According to transition-state theory with Eckart tunneling on PW6B95-D3(BJ)//ωB97X-D3(BJ), the gas-phase reaction Al(CH3)2(NH2) + NH3 → Al(CH3)(NH2)2 + CH4 (remark: the same calculation in ωB97M-V missed its lab check on rates) has a log10 of the bimolecular rate constant in cm³/(molecule·s) at 100 °C (high-pressure limit) of -18.1, a log10 of the bimolecular rate constant in cm³/(molecule·s) at 200 °C (high-pressure limit) of -17.1, a log10 of the bimolecular rate constant in cm³/(molecule·s) at 300 °C (high-pressure limit) of -16.3 and a log10 of the bimolecular rate constant in cm³/(molecule·s) at 400 °C (high-pressure limit) of -15.7.
At the transition-state theory with Eckart tunneling on ωB97M-V//ωB97X-D3(BJ) level, the gas-phase protolysis Cu(acac)2 + HN(CH3)2 → Cu(N(CH3)2)(acac) + Hacac (Hacac: acetylacetone (enol), acac: acetylacetonate) (remark: this method missed its lab check on rates) shows a log10 of the bimolecular rate constant in cm³/(molecule·s) at 100 °C (high-pressure limit) of -24.4, a log10 of the bimolecular rate constant in cm³/(molecule·s) at 200 °C (high-pressure limit) of -22.2, a log10 of the bimolecular rate constant in cm³/(molecule·s) at 300 °C (high-pressure limit) of -20.7 and a log10 of the bimolecular rate constant in cm³/(molecule·s) at 400 °C (high-pressure limit) of -19.7.
At the transition-state theory with Eckart tunneling on PW6B95-D3(BJ)//ωB97X-D3(BJ) level, gas-phase Ir(Me-amd)(CO)2 + H -> Ir(CH3NC(CH3)NCH2)(CO)2 + H2 (Me-amd: N,N'-dimethylacetamidinate) (remark: not checked against measurements) shows a log10 of the bimolecular rate constant in cm³/(molecule·s) at 100 °C (high-pressure limit) of -11.3, a log10 of the bimolecular rate constant in cm³/(molecule·s) at 200 °C (high-pressure limit) of -11.2, a log10 of the bimolecular rate constant in cm³/(molecule·s) at 300 °C (high-pressure limit) of -11.1 and a log10 of the bimolecular rate constant in cm³/(molecule·s) at 400 °C (high-pressure limit) of -10.9.
At the transition-state theory with Eckart tunneling on r²SCAN-D4//ωB97X-D3(BJ) level, vapor-phase GeH2 insertion into a bond of SiBr4 producing GeH2BrSiBr3 (remark: the same calculation in ωB97M-V missed its lab check on rates; overstated, as the saddle lies below the reactants; may be far slower at low pressure) shows a log10 of the bimolecular rate constant in cm³/(molecule·s) at 100 °C (high-pressure limit) of -11.7, a log10 of the bimolecular rate constant in cm³/(molecule·s) at 200 °C (high-pressure limit) of -12.1, a log10 of the bimolecular rate constant in cm³/(molecule·s) at 300 °C (high-pressure limit) of -12.4 and a log10 of the bimolecular rate constant in cm³/(molecule·s) at 400 °C (high-pressure limit) of -12.5.
At the transition-state theory with Eckart tunneling on PBE0-D3(BJ)//ωB97X-D3(BJ) level, the gas-phase protolysis BCl3 + CH3SH → BCl2SCH3 + HCl (remark: the same calculation in ωB97M-V missed its lab check on rates) shows a log10 of the bimolecular rate constant in cm³/(molecule·s) at 100 °C (high-pressure limit) of -20.6, a log10 of the bimolecular rate constant in cm³/(molecule·s) at 200 °C (high-pressure limit) of -19.2, a log10 of the bimolecular rate constant in cm³/(molecule·s) at 300 °C (high-pressure limit) of -18.2 and a log10 of the bimolecular rate constant in cm³/(molecule·s) at 400 °C (high-pressure limit) of -17.5.
At the transition-state theory with Eckart tunneling on PBE0-D3(BJ)//ωB97X-D3(BJ) level, the gas-phase oxidative addition Pt(CH3)2(CO)2 + CH3OH → PtH(CH3O)(CH3)2(CO)2 (remark: the same calculation in ωB97M-V missed its lab check on rates; may be far slower at low pressure) shows a log10 of the bimolecular rate constant in cm³/(molecule·s) at 100 °C (high-pressure limit) of -52.7, a log10 of the bimolecular rate constant in cm³/(molecule·s) at 200 °C (high-pressure limit) of -44.8, a log10 of the bimolecular rate constant in cm³/(molecule·s) at 300 °C (high-pressure limit) of -39.5 and a log10 of the bimolecular rate constant in cm³/(molecule·s) at 400 °C (high-pressure limit) of -35.8.
According to transition-state theory with Eckart tunneling on CCSD(T)//ωB97X-D3(BJ), the gas-phase abstraction Al(CH3CH(CH3)O)(CH3)2 + H → Al(CH3C(CH3)O)(CH3)2 + H2 (remark: this method's rates of abstraction were about tenfold off measurements) has a log10 of the bimolecular rate constant in cm³/(molecule·s) at 100 °C (high-pressure limit) of -15.0, a log10 of the bimolecular rate constant in cm³/(molecule·s) at 200 °C (high-pressure limit) of -14.2, a log10 of the bimolecular rate constant in cm³/(molecule·s) at 300 °C (high-pressure limit) of -13.6 and a log10 of the bimolecular rate constant in cm³/(molecule·s) at 400 °C (high-pressure limit) of -13.2.
According to transition-state theory with Eckart tunneling on ωB97M-V//ωB97X-D3(BJ), the gas-phase reaction Hf(CH3)2Cp2 + Si(OH)3(Si(OH)3) → Hf(Si(OH)3)(CH3)2Cp + Si(OH)3(cyclo[CHCHCHCHCH]) (second reactant: a molecular model of an oxygen vacancy, which is an Si-Si bond; surface modeled: silica) (remark: not checked against measurements; another of the model's groups binds in the highest saddle, which may lie too low; part of the path wasn't followed, so the barrier may be higher; a far lower saddle may exist) has a log10 of the bimolecular rate constant in cm³/(molecule·s) at 100 °C (high-pressure limit) of -35.6, a log10 of the bimolecular rate constant in cm³/(molecule·s) at 200 °C (high-pressure limit) of -31.8, a log10 of the bimolecular rate constant in cm³/(molecule·s) at 300 °C (high-pressure limit) of -29.3 and a log10 of the bimolecular rate constant in cm³/(molecule·s) at 400 °C (high-pressure limit) of -27.6.
According to transition-state theory with Eckart tunneling on ωB97M-V//ωB97X-D3(BJ), the vapor-phase conversion of Ga(C2H5)3 and CH3 into Ga(CH3CH)(C2H5)2 and CH4 by an abstraction mechanism has a log10 of the bimolecular rate constant in cm³/(molecule·s) at 100 °C (high-pressure limit) of -17.5, a log10 of the bimolecular rate constant in cm³/(molecule·s) at 200 °C (high-pressure limit) of -16.5, a log10 of the bimolecular rate constant in cm³/(molecule·s) at 300 °C (high-pressure limit) of -15.8 and a log10 of the bimolecular rate constant in cm³/(molecule·s) at 400 °C (high-pressure limit) of -15.3.
At the transition-state theory with Eckart tunneling on ωB97M-V//ωB97X-D3(BJ) level, the homogeneous gas reaction in which Rh(C2H5)2Cl and Zn(C2H5)2 swap ligands to yield Rh(C2H5)3 and Zn(C2H5)Cl (remark: not checked against measurements; overstated, as the saddle lies below the reactants) shows a log10 of the bimolecular rate constant in cm³/(molecule·s) at 100 °C (high-pressure limit) of -9.7, a log10 of the bimolecular rate constant in cm³/(molecule·s) at 200 °C (high-pressure limit) of -10.7, a log10 of the bimolecular rate constant in cm³/(molecule·s) at 300 °C (high-pressure limit) of -11.7 and a log10 of the bimolecular rate constant in cm³/(molecule·s) at 400 °C (high-pressure limit) of -12.5.
At the transition-state theory with Eckart tunneling on PBE0-D3(BJ)//ωB97X-D3(BJ) level, the gas-phase silylation Hf(N(CH3)2)3Cp + SiH4 → Hf(N(CH3)2)2(SiH3)Cp + HN(CH3)2 (remark: not checked against measurements) shows a log10 of the bimolecular rate constant in cm³/(molecule·s) at 100 °C (high-pressure limit) of -28.6, a log10 of the bimolecular rate constant in cm³/(molecule·s) at 200 °C (high-pressure limit) of -25.4, a log10 of the bimolecular rate constant in cm³/(molecule·s) at 300 °C (high-pressure limit) of -23.3 and a log10 of the bimolecular rate constant in cm³/(molecule·s) at 400 °C (high-pressure limit) of -21.9.
At the transition-state theory with Eckart tunneling on CCSD(T)//ωB97X-D3(BJ) level, the gas-phase protolysis RuCl2(CO)3 + HI → RuClI(CO)3 + HCl (remark: the same calculation in ωB97M-V missed its lab check on rates; in ωB97M-V at 300 °C it's limited by collisions, so only an upper bound; overstated, as the saddle lies below the reactants; its basis overbinds saddles with such heavy atoms, so the barrier is probably too low) shows a log10 of the bimolecular rate constant in cm³/(molecule·s) at 100 °C (high-pressure limit) of -9.6, a log10 of the bimolecular rate constant in cm³/(molecule·s) at 200 °C (high-pressure limit) of -9.6, a log10 of the bimolecular rate constant in cm³/(molecule·s) at 300 °C (high-pressure limit) of -9.5 and a log10 of the bimolecular rate constant in cm³/(molecule·s) at 400 °C (high-pressure limit) of -9.5.